DFT results

r2SCAN gives orthorhombic RaThInP$_{3}$ in #63 a cell volume per atom of 29.2 A^3/atom.